{"compound": "La2AgAl4Si3", "space_group": "P-4m2", "method": "r2SCAN", "plasma frequency [eV]": 3.92, "rms Fermi velocity [×10⁵ m/s]": 5.69, "resistivity times mean free path [×10⁻¹⁶ Ω m²]": 19.3, "lowest plasma frequency [eV]": 3.66, "highest plasma frequency [eV]": 4.39, "resistivity times mean free path along best axis [×10⁻¹⁶ Ω m²]": 15.3}
{"compound": "Ca2Ir4GaGe3", "space_group": "P-4m2", "method": "r2SCAN", "plasma frequency [eV]": 3.98, "rms Fermi velocity [×10⁵ m/s]": 5.30, "resistivity times mean free path [×10⁻¹⁶ Ω m²]": 17.2, "lowest plasma frequency [eV]": 2.86, "highest plasma frequency [eV]": 4.44, "resistivity times mean free path along best axis [×10⁻¹⁶ Ω m²]": 14.0}
{"compound": "ScIr6Ga5", "space_group": "Cmmm", "method": "r2SCAN", "plasma frequency [eV]": 3.69, "rms Fermi velocity [×10⁵ m/s]": 5.10, "resistivity times mean free path [×10⁻¹⁶ Ω m²]": 22.7, "lowest plasma frequency [eV]": 3.41, "highest plasma frequency [eV]": 4.07, "resistivity times mean free path along best axis [×10⁻¹⁶ Ω m²]": 20.6}
{"compound": "Y3CoGa3Si2", "space_group": "P-62m", "method": "r2SCAN", "plasma frequency [eV]": 2.81, "rms Fermi velocity [×10⁵ m/s]": 4.98, "resistivity times mean free path [×10⁻¹⁶ Ω m²]": 32.5, "lowest plasma frequency [eV]": 2.70, "highest plasma frequency [eV]": 3.02, "resistivity times mean free path along best axis [×10⁻¹⁶ Ω m²]": 26.9}
{"compound": "Y2RuGaC", "space_group": "P4/mmm", "method": "r2SCAN", "plasma frequency [eV]": 4.41, "rms Fermi velocity [×10⁵ m/s]": 5.19, "resistivity times mean free path [×10⁻¹⁶ Ω m²]": 14.1, "lowest plasma frequency [eV]": 4.01, "highest plasma frequency [eV]": 5.13, "resistivity times mean free path along best axis [×10⁻¹⁶ Ω m²]": 10.8}
{"compound": "TiCu2", "space_group": "Cmcm", "method": "r2SCAN", "plasma frequency [eV]": 3.05, "rms Fermi velocity [×10⁵ m/s]": 4.00, "resistivity times mean free path [×10⁻¹⁶ Ω m²]": 21.8, "lowest plasma frequency [eV]": 2.01, "highest plasma frequency [eV]": 4.03, "resistivity times mean free path along best axis [×10⁻¹⁶ Ω m²]": 12.7}
{"compound": "Cu2IrGa", "space_group": "P4/mmm", "method": "r2SCAN", "plasma frequency [eV]": 5.59, "rms Fermi velocity [×10⁵ m/s]": 8.07, "resistivity times mean free path [×10⁻¹⁶ Ω m²]": 13.1, "lowest plasma frequency [eV]": 3.48, "highest plasma frequency [eV]": 6.39, "resistivity times mean free path along best axis [×10⁻¹⁶ Ω m²]": 10.3}
{"compound": "NiRhVS4", "space_group": "Imma", "method": "r2SCAN", "plasma frequency [eV]": 1.95, "rms Fermi velocity [×10⁵ m/s]": 2.10, "resistivity times mean free path [×10⁻¹⁶ Ω m²]": 29.4, "lowest plasma frequency [eV]": 1.72, "highest plasma frequency [eV]": 2.15, "resistivity times mean free path along best axis [×10⁻¹⁶ Ω m²]": 25.4}